formula	theory	remark	thermochemical threshold Eth(0 K) [eV]
gas-phase reaction e + VF → V⁺ + F + 2e	PBE0-D3(BJ)//ωB97X-D3(BJ)	not checked against measurements	12.29
gas-phase ion-pair formation e⁻ + AlH(iPr) → Al(iPr)⁺ + H⁻ + e⁻	r²SCAN-D4//ωB97X-D3(BJ)	not checked against measurements	8.56